Calculated properties

With PET-MAD-S 1.6 (machine-learned potential), we obtain for a neutral tin vacancy defect (v_Sn) in PbSnS₂ [#166] (28-atom cell, from the pure elements) a formation energy of 0.55 eV.
With PBEsol, we obtain for the (100) surface of HfNiGeSi [#31] (5.8 Å film) an average nearest-neighbor distance of 2.455 Å, a slab thickness between the outermost nuclei of 4.386 Å and a smallest interatomic separation of 2.289 Å.
With r2SCAN+D3(BJ), we obtain for a neutral oxygen vacancy defect (v_O) (site 4 of 4) in CdSn₅O₆ [#25] (24-atom cell) a mean density of states in a window of roughly ±0.4 eV centred on EF of 0.110 states/eV per atom.
With RPBE, we obtain for Be₃Zn₃Se₃Te₂S [#157] a hole effective mass (harmonic mean over directions) of 0.404 m₀.
With LDA, we obtain for a 2D slab of stage-2 lithiated graphite (LiC₁₂) (2 layers) a DOS at EF of 0.125 states/eV per atom.
Calculations on the (001) surface of ordered Sn₀.₅Ge₀.₅O₂ [#14] (10.3 Å film) with PBE yield an average nearest-neighbor distance of 1.884 Å, a slab thickness between the outermost nuclei of 9.637 Å and a smallest interatomic separation of 1.769 Å.
Calculations on the (111) surface of body-centered cubic niobium (6.7 Å film) with PBEsol yield a workfunction of 3.71 eV. In experiments on it, the work function is 4.37 eV (single crystal, (111) face, recommended from several methods).
With LDA, we obtain for the (010) surface of ordered Cd₀.₇₅Zn₀.₂₅S₀.₅Se₀.₅ [#8] (10.3 Å film) an ionisation energy of 6.02 eV.
Calculations on the (11-20) surface of CdGeN2 [P3m1] (8.2 Å film) with PBEsol yield a conduction band minimum below the vacuum level of 4.95 eV.
Calculations on AlGa3O6 [Cm] with PET-OMAD-S (machine-learned potential) yield a VRH shear modulus G of 79.74 GPa, a Young's modulus (Voigt–Reuss–Hill average) of 207.0 GPa and a Ga₂O₃–Al₂O₃ mixing energy (C2/m endmembers as reference) of -3.605 meV/atom.
With PBEsol, we obtain for a sheet of TiSe2 a mean density of states in a window of roughly ±0.4 eV centred on EF of 0.348 states/eV per atom.
With HSE03, we obtain for the (001) surface of rock-salt scandium nitride (6.8 Å film) a conduction band minimum below the vacuum level of 2.93 eV.